DFT results

RbClF2 [R-3m, rhombohedral]
functional: PBEsol
theoretical smallest direct gap: 3.491 eV